Computed values

NH$_{3}$-promoted aqueous hydrolysis of the Si-Si bond of SiH$_{2}$(OH)-SiH$_{3}$ (Si cluster model), 3 additional explicit H₂O, etchant at 1 mol L⁻¹, associative reaction path | ωB97M-V/SMD//B3LYP-D4 (remark: this method missed its lab check) | gas-phase ΔE$_{el}$ part of the activation Gibbs energy at 25 °C: 54.4 kJ mol⁻¹ | ΔΔG‡_solv (continuum model, 25 °C): -62.1 kJ mol⁻¹ | ZPE contribution to ΔG‡ at 25 °C: 11.0 kJ mol⁻¹ | thermal enthalpy term in the activation free energy at 25 °C: -1.9 kJ mol⁻¹ | activation entropy term −TΔS‡ at 25 °C: 52.0 kJ mol⁻¹
alpha-aluminum(III) oxide (R$\bar{3}$c, No. 167), Hf$_\text{Al}$–V$_\text{Al}$ complex, charge 0, spin 1, about C1 symmetry, nucleus: Al with 6 O at 1.82 to 1.98 Å, 1.93 Å from the atom with the most spin, mean of 2 alike | hybrid DFT (HSE06) (remark: the isotropic part lacks core polarization) | principal ²⁷Al hyperfine coupling of smallest magnitude: -10.6 MHz | intermediate-magnitude principal value of the ²⁷Al hyperfine tensor: -12.5 MHz | aluminum-27 A-tensor principal value with the largest magnitude: -12.6 MHz
the first transition state in the aqueous oxidation of the Ge-Si bond of GeH2F-SiH3 (a cluster model of SiGe) by H2O2, 3 further explicit waters, etchant at 1 mol/L, multistep oxidation; at this point: Si-O forms and H transfer | B3LYP-D4/C-PCM | Ge-Si bond distance (bond to the leaving group): 2.503 angstrom | magnitude of the imaginary vibrational frequency: 476 cm^-1
Rh(hfac)(CO)$_{2}$* → Rh(CF$_{3}$C(O)CC(CF$_{3}$)O)(CO)$_{2}$* + H* on Rh(211) with 11.2 B atoms nm⁻² preadsorbed, 1.78 nm² cell, hfac: hexafluoroacetylacetonate | rev-vdW-DF2 (remark: this method missed its lab check on clean surfaces' barriers; the surface itself rearranges; it binds differently on the clean surface) | coverage-induced shift of the transition-state energy from its clean-surface value, both relative to the gas phase: 0.35 eV
cristobalite-like germanium(IV) selenide (I$\bar{4}$2d, No. 122), point defect Co$_\text{Ge}$ | hybrid DFT (HSE06) (remark: this method missed its lab check on levels) | zero-phonon line for electron capture in charge state -1: 1.36 eV | reorganisation energy λ for electron capture by a centre of charge -1: 0.25 eV | avg. phonon energy (e⁻ capture at q = -1): 27 meV | Huang–Rhys factor S (lower bound, electron capture, q = -1): 9.3 | classical barrier for nonradiative electron capture in the -1 charge state: 1.22 eV | emission maximum assuming radiative electron capture by a center of charge -1: 1.11 eV
single interstitial Be atom in a-Ta$_{50}$C$_{25}$N$_{25}$, initially placed in the largest voids and relaxed, averaged over sites | DFT (r2SCAN) (remark: a learned potential made the glass) | atomic magnetic moment of Be at the saddle of the minimum-barrier hop: 0 μ_B | nearest-neighbor distance of Be at the saddle point of the lowest-barrier hop: 1.61 angstrom
gaseous Ta(NH2NH)(CH3)3Cl | ωB97X-D3(BJ) | dipole moment: 6.30 D
amorphous multicomponent oxide with In, Ga and Zn cations in a mole ratio of 3:2:1, O atom (bonded to 2 In and 1 Zn at 1.90 to 2.10 Å), no defects, quench #6 | r2SCAN with semicore states (remark: such values missed their lab check; a learned potential made the glass) | oxygen-17 quadrupolar coupling C_Q: 4.48 MHz